Calculated properties

Task: estimate the r2SCAN meta-GGA result for Ti₂SiC MAX phase.
Answer: net magnetic moment 0.00 μB/atom

Task: estimate the r²SCAN+rVV10 result for ordered Hg₀.₅Cd₀.₅Te (R3m, no. 160).
Answer: net magnetic moment 0.00 μB/atom

Task: estimate the r²SCAN0 result for Cs2CaCl4 (I4/mmm).
Answer: net magnetic moment 0.00 μB/atom

Task: estimate the r2SCAN meta-GGA result for TiCrB₂ (titanium chromium boride) (Pmc2₁, no. 26).
Answer: net magnetic moment 0.00 μB/atom

Q: What does r2SCAN meta-GGA give for W₂Be₂C₃ (tungsten beryllium carbide) (P6₃/mmc, no. 194)?
A: The net magnetic moment is 0.00 μB/atom.

Task: estimate the r2SCAN meta-GGA result for Ba₂CuCoN₂ (barium copper cobalt nitride) (P2₁/m, no. 11).
Answer: net magnetic moment 0.00 μB/atom

Q: What does r2SCAN meta-GGA give for BeF₂ (beryllium fluoride) (I4̄2d, no. 122)?
A: The net magnetic moment is 0.00 μB/atom.

Q: What does r²SCAN+rVV10 give for MgPdBi₂ intermetallic (I4/mmm, no. 139)?
A: The net magnetic moment is 0.00 μB/atom.